DFT results

| compound | space group | case | expt. | theory | ionization potential (IP) [eV] |
|---|---|---|---|---|---|
| brookite (O<sub>2</sub>Ti) | - | (010) surface plane, 13.8 Å thick film | O2Ti (phase not stated): ionisation energy = 7.3 eV | rSCAN | 8.22 |
| MoS2 | - | sheet | - | optB88-vdW | 6.00 |
| rock-salt PbSe | Fm-3m, no. 225 | (110) surface plane, 11.0 Å thick film | - | rVV10 | 4.63 |
| Cd<sub>2</sub>ZnS<sub>3</sub> (cadmium zinc sulfide) | C2, no. 5 | (100) surface plane, 12.0 Å thick film | - | DFT-PBEsol | 6.02 |